Relaxed structures from a DFT study of a free-standing (110) film of 6 cation layers cut from rutile (P42/mnm) TiO2; 2×1 cell, bare, doped with 1 Ce for Ti per 38 Å² cell

They can include metastable forms, forms that only their symmetry keeps from distorting, and reference structures, such as a clean host or a free molecule. Many lattices were held, and may come from another functional. Learned potentials proposed many of the starting structures, and made any amorphous part.

A film (1 Ce, 48 O and 23 Ti atoms), relaxed in r2SCAN+rVV10:
72
Lattice="5.9013 0 0 0 6.4826 0 0 0 32.9" pbc="T T F"
O 2.942 3.221 6.983
O 5.893 3.221 6.982
Ti 1.466 3.217 8.042
Ti 4.418 3.217 8.041
O 1.467 1.198 8.147
O 4.418 1.198 8.146
O 1.467 5.239 8.155
O 4.418 5.239 8.156
Ti 2.943 6.46 8.492
Ti 5.893 6.46 8.493
O 2.943 3.218 9.531
O 5.893 3.218 9.532
O 2.943 6.472 10.283
O 5.894 6.472 10.283
Ti 2.943 3.234 11.349
Ti 5.894 3.234 11.354
O 1.469 1.944 11.536
O 4.419 1.944 11.536
O 1.468 4.514 11.524
O 4.418 4.514 11.524
Ti 1.47 6.478 11.688
Ti 4.418 6.478 11.688
O 2.944 6.467 12.839
O 5.894 6.468 12.84
O 2.944 3.239 13.525
O 5.895 3.239 13.529
Ti 1.478 3.237 14.709
Ti 4.416 3.238 14.707
O 1.468 1.256 14.814
O 4.419 1.256 14.814
O 1.467 5.216 14.829
O 4.42 5.216 14.829
Ti 2.943 6.479 14.97
Ti 5.894 6.48 14.955
O 2.942 3.23 16.075
O 5.893 3.228 16.071
O 2.942 0.011 16.833
O 5.895 0.015 16.831
Ti 5.892 3.245 17.926
Ti 2.936 3.251 17.977
O 1.463 4.518 18.048
O 4.42 4.519 18.048
O 1.463 1.974 18.09
O 4.421 1.974 18.09
Ti 1.456 0.004 18.186
Ti 4.426 0.005 18.176
O 2.943 6.473 19.385
O 5.893 6.455 19.376
O 2.941 3.308 20.023
O 5.888 3.302 20.035
Ti 4.376 3.293 21.138
O 1.449 1.294 21.301
O 4.429 1.298 21.294
Ti 1.318 3.291 21.349
Ti 2.949 0.055 21.428
O 4.391 5.244 21.431
O 1.486 5.252 21.436
Ti 5.9 0.062 21.522
O 2.947 3.109 22.519
O 0.016 3.267 22.624
O 5.901 0.168 23.381
O 2.952 0.252 23.385
Ti 2.964 3.125 24.266
O 1.75 4.586 24.515
O 4.174 4.585 24.506
Ti 1.539 0.074 24.779
Ti 4.387 0.072 24.774
O 1.564 2.057 25.011
O 4.359 2.055 25.006
Ce 0.011 3.606 25.083
O 0.007 6.059 25.808
O 2.96 6.465 25.918

A film (1 Ce, 48 O and 23 Ti atoms), relaxed in r2SCAN+rVV10:
72
Lattice="5.9013 0 0 0 6.4826 0 0 0 33.3" pbc="T T F"
O 0.003 3.258 6.981
O 2.954 3.258 6.981
Ti 1.478 3.262 8.039
Ti 4.429 3.262 8.039
O 1.479 1.241 8.158
O 4.43 1.241 8.158
O 1.479 5.28 8.15
O 4.43 5.28 8.15
Ti 0.003 0.018 8.494
Ti 2.954 0.018 8.496
O 0.004 3.26 9.53
O 2.954 3.26 9.528
O 0.004 0.008 10.283
O 2.954 0.008 10.283
Ti 0.004 3.245 11.347
Ti 2.955 3.245 11.344
O 1.48 1.967 11.527
O 4.43 1.967 11.527
O 1.479 4.532 11.536
O 4.429 4.532 11.536
Ti 1.477 0.001 11.691
Ti 4.432 0.001 11.691
O 0.004 0.009 12.832
O 2.954 0.01 12.836
O 0.005 3.243 13.544
O 2.955 3.243 13.542
Ti 1.486 3.241 14.712
Ti 4.431 3.241 14.71
O 1.482 1.269 14.821
O 4.426 1.269 14.821
O 1.483 5.219 14.816
O 4.426 5.219 14.816
Ti 0.007 0.002 14.986
Ti 2.958 0 14.953
O 0.003 3.245 16.098
O 2.954 3.245 16.106
O 0.004 6.48 16.81
O 2.955 6.481 16.817
Ti 0.004 3.241 17.944
Ti 2.955 3.241 17.97
O 1.475 1.98 18.113
O 4.435 1.98 18.112
O 1.475 4.5 18.119
O 4.434 4.5 18.119
Ti 1.51 0 18.194
Ti 4.402 0 18.194
O 0.005 0 19.334
O 2.955 0 19.345
O 2.955 3.225 20.141
O 0.004 3.234 20.194
Ti 1.506 3.226 21.327
Ti 4.404 3.226 21.327
O 1.668 1.338 21.529
O 4.243 1.337 21.528
O 1.678 5.114 21.526
O 4.233 5.114 21.525
Ce 0.005 6.458 21.647
Ti 2.955 6.473 21.928
O 0.005 3.234 22.754
O 2.955 3.225 22.814
O 2.957 6.471 23.683
O 0.006 6.471 23.805
Ti 0.005 3.23 24.58
Ti 2.956 3.228 24.601
O 1.472 2.011 24.972
O 4.44 2.011 24.971
O 1.473 4.447 24.972
O 4.439 4.447 24.972
Ti 1.446 6.47 25.214
Ti 4.468 6.47 25.213
O 2.957 6.472 26.234
O 0.006 6.471 26.319

A film (1 Ce, 48 O and 23 Ti atoms), relaxed in r2SCAN+rVV10:
72
Lattice="5.9013 0 0 0 6.4826 0 0 0 33.2" pbc="T T F"
O 0.014 3.24 6.986
O 2.965 3.24 6.985
Ti 1.49 3.24 8.044
Ti 4.442 3.24 8.044
O 1.488 1.221 8.186
O 4.439 1.221 8.186
O 1.489 5.26 8.186
O 4.439 5.26 8.186
Ti 0.013 6.481 8.538
Ti 2.963 6.481 8.538
O 0.013 3.242 9.538
O 2.964 3.24 9.526
O 0.012 6.481 10.327
O 2.963 6.481 10.327
Ti 2.963 3.24 11.334
Ti 0.012 3.241 11.353
O 1.487 1.956 11.541
O 4.439 1.956 11.541
O 1.489 4.526 11.545
O 4.435 4.526 11.545
Ti 1.485 0 11.742
Ti 4.438 0 11.742
O 2.962 0.008 12.899
O 0.011 6.48 12.893
O 0.012 3.239 13.523
O 2.963 3.232 13.483
Ti 1.516 3.243 14.671
Ti 4.412 3.243 14.668
O 1.481 1.259 14.897
O 4.442 1.258 14.897
O 1.499 5.22 14.878
O 4.425 5.22 14.878
Ti 2.962 0.007 15.069
Ti 0.011 6.47 15.08
O 2.963 3.241 15.973
O 0.012 3.256 16.067
O 0.011 6.407 16.929
O 2.963 0.034 16.974
Ti 0.012 3.264 17.853
O 1.236 1.853 18.221
O 4.691 1.853 18.221
Ce 2.963 3.044 18.17
O 1.359 4.514 18.239
O 4.567 4.515 18.24
Ti 1.463 6.424 18.372
Ti 4.468 6.424 18.377
O 2.963 0.048 19.525
O 0.014 6.418 19.579
O 0.012 3.261 20.413
O 2.962 3.255 20.449
Ti 1.457 3.261 21.549
Ti 4.467 3.261 21.548
O 1.485 1.288 21.643
O 4.441 1.288 21.642
O 1.498 5.221 21.66
O 4.428 5.221 21.659
Ti 0.012 0.013 21.83
Ti 2.963 0.023 21.853
O 2.963 3.248 22.97
O 0.012 3.255 22.956
O 0.013 0.022 23.652
O 2.964 0.034 23.662
Ti 2.964 3.263 24.739
Ti 0.013 3.268 24.751
O 1.483 2.043 25.081
O 4.446 2.043 25.081
O 1.485 4.491 25.069
O 4.443 4.491 25.069
Ti 1.489 0.027 25.157
Ti 4.444 0.027 25.157
O 0.015 0.023 26.215
O 2.966 0.022 26.211

A film (1 Ce, 48 O and 23 Ti atoms), relaxed in r2SCAN+rVV10:
72
Lattice="5.9013 0 0 0 6.4826 0 0 0 33.1" pbc="T T F"
O 0.011 3.241 6.993
O 2.943 3.242 6.993
Ti 4.427 3.241 8.047
Ti 1.477 3.241 8.057
O 1.477 1.224 8.235
O 4.427 1.22 8.192
O 1.477 5.26 8.234
O 4.427 5.263 8.192
Ti 2.957 0 8.571
Ti 5.897 0 8.571
O 2.984 3.242 9.538
O 5.87 3.242 9.538
O 3.003 0 10.362
O 5.852 0 10.362
O 1.476 1.933 11.448
Ti 0.025 3.242 11.351
Ti 2.927 3.241 11.35
O 1.477 4.55 11.449
O 4.428 1.981 11.702
O 4.426 4.501 11.702
Ti 1.476 0 11.755
Ti 4.427 0 11.81
O 0.024 0 12.935
O 2.929 0 12.935
O 0.297 3.242 13.416
O 2.656 3.237 13.416
Ce 4.427 3.239 14.454
Ti 1.476 3.24 14.886
O 4.426 1.17 15.018
O 1.475 1.259 14.982
O 1.476 5.22 14.982
O 4.426 5.309 15.015
Ti 0.023 6.481 15.179
Ti 2.929 6.481 15.179
O 0.079 3.239 16.214
O 2.873 3.24 16.214
O 0.015 6.479 17.018
O 2.935 6.48 17.018
Ti 0.004 3.24 18.06
Ti 2.949 3.239 18.06
O 4.426 1.974 18.216
O 4.426 4.503 18.217
O 1.475 1.97 18.261
O 1.475 4.507 18.262
Ti 1.475 6.481 18.408
Ti 4.426 6.481 18.386
O 2.962 6.48 19.558
O 5.889 6.48 19.558
O 2.955 3.238 20.223
O 5.897 3.238 20.223
Ti 1.475 3.237 21.365
Ti 4.426 3.237 21.374
O 1.475 1.28 21.545
O 1.475 5.197 21.545
O 4.425 1.28 21.554
O 4.426 5.196 21.554
Ti 0 6.478 21.745
Ti 2.951 6.478 21.745
O 0.003 3.238 22.785
O 2.947 3.238 22.785
O 0.001 6.479 23.558
O 2.948 6.479 23.558
Ti 0 3.238 24.573
Ti 2.95 3.238 24.573
O 1.475 2.016 24.922
O 4.425 2.015 24.919
O 1.474 4.459 24.922
O 4.425 4.46 24.92
Ti 1.474 6.479 25.05
Ti 4.425 6.479 25.049
O 2.95 6.479 26.107
O 5.9 6.479 26.107
